First-principles data

Task: estimate the rev-vdW-DF2 result for cyclo[C(CH2CH3)(SiI2)CHCHCHCH] adsorbed on Ru/Si-terminated CsCl-type RuSi(110).
Answer: minimum bond length from adsorbed-species silicon to surface ruthenium 2.32 Å, minimum bond length from adsorbed-species iodine to surface ruthenium 2.79 Å, maximum C-C bond length within the adsorbate 1.53 Å, C–Si bond length in the adsorbate 1.97 Å and largest Si-I bond length inside the adsorbate 2.81 Å

Q: What does rev-vdW-DF2 give for SiH2 adsorbed on Ru(0001), with a quarter layer of O in hcp hollows (2×2) (coverage 0.99 per nm², intact) (remark: a bond of the surface opens)?
A: The min. d(Si–Ru), adsorbate Si to surface Ru is 2.41 Å.

Task: estimate the r2SCAN+rVV10 result for SiH3 on an initially clean (110) surface of RuAl (not dissociated, surface concentration 1.00E14 cm-2) (remark: partly dissociated, with a bond stretched by over 18%; at best metastable, as a reacted form is lower in r2SCAN+rVV10).
Answer: min. d(Si–Ru), adsorbate Si to surface Ru 2.58 Å, min. d(Si–Al), adsorbate Si to surface Al 2.60 Å, min. d(H–Ru), adsorbate H to surface Ru 1.69 Å and largest change in silicon-hydrogen bond length on adsorption 0.275 Å